First-principles data

- orthorhombic BaCu3O4 (Cmmm), +3% strain applied along the [001] axis: HSE (remark: doubtful) maximum local spin moment 0.645 μB
- rhombohedral CaNi4O8 (R-3m), +1.5% (0001) biaxial strain: r²SCAN maximum local spin moment 1.692 μB, ΔE vs. the undeformed cell 5.428 meV/atom, avg. in-plane stress (+ = tension) 4.832 GPa
- monoclinic GaO8V3 (Cm): mBEEF maximum local spin moment 1.059 μB
- HgMn4S2Te3 (R3m): r²SCAN (remark: not the ground state) maximum local spin moment 4.591 μB
- rhombohedral Cd2HgMnS4 (R3m): BLYP (remark: not the ground state) maximum local spin moment 4.534 μB
- orthorhombic BaCuO2 (Cmcm): mBEEF maximum local spin moment 0.539 μB
- orthorhombic CuO3Si (Pmma), -1% (001) biaxial strain: DFT-LDA (remark: not the ground state) maximum local spin moment 0.638 μB
- monoclinic BaMnOS (P2_1/m), -1% (010) biaxial strain: r2SCAN+rVV10 maximum local spin moment 3.844 μB, ΔE vs. the undeformed cell 2.061 meV/atom, avg. in-plane stress (+ = tension) -1.716 GPa